We ran r2SCAN on osbornite (TiN) (remark: not checked against measurements) and found that its spin-summed Fermi surface area is 50.9 Å⁻², its mean Fermi velocity v_F is 7.59 ×10⁵ m/s and its g(E_F), electronic density of states per atom at the Fermi level is 0.407 states/(eV atom).
When a 5-atom In cluster on Ru(0001), with a full layer of H in fcc hollows (lowest-energy structure found, unreacted with the surface) is calculated with r2SCAN+rVV10 (remark: this method missed its lab check; a larger cell may hold a lower, longer shape), the average adatom–adatom binding energy per atom of the cluster, isolated-adatom reference (positive = attractive) is 0.07 eV, the energy to remove one atom from the cluster as an isolated adatom is 0.11 eV, the average binding energy per atom of the supported cluster, free-atom reference (positive = bound) is 2.63 eV and the splitting energy into 3-atom + 2-atom adsorbed clusters is 0.16 eV.
We ran HISS on a Si dangling bond (backed by two N and one O) with added O near the interface of Si4O5N2 on Si(001) (d_int = 1.9 Å (in a-Si4O5N2, from interface #1)) (remark: one site in one model; the site was built around H, so may be tight; a lower structure may be missing; the passivant also bonds to other atoms; not checked against measurements) and found that its energy released on binding a free O atom, with the defect in charge state -1 both before and after is 7.92 eV, its O binding energy with respect to the isolated atom, Fermi energy at the valence-band edge of Si (positive if binding is favourable) is 4.65 eV, its BE relative to gas-phase atomic O (E_F = (E_C + E_V)/2 of Si, positive = favorable binding) is 6.06 eV and its O detachment energy to a free atom (electron chemical potential at the Si conduction band bottom, positive if bound) is 7.35 eV.
We ran TASK on r2SCAN geometries on 3C-SiC:Sn (F-43m, [Sn] = 1.8×10²¹ cm⁻³, 3.7% of C sites) (neutral dopants in a periodic supercell, undoped r2SCAN lattice parameters, without SOC) (remark: not checked against measurements; the valence band edge is ill-defined) and found that its calculated mean energy of the lowest impurity band in the gap (above the valence band edge) is 0.41 eV, its calculated bottom of the lowest impurity band in the gap (above the valence band edge) is -0.14 eV, its calculated top of the lowest impurity band in the gap (above the valence band edge) is 1.58 eV, its filling of the lowest impurity band in the gap is 100 %, its share on Sn of the lowest impurity band in the gap is 36 % and its share on Sn's neighbors of the lowest impurity band in the gap is 23 %.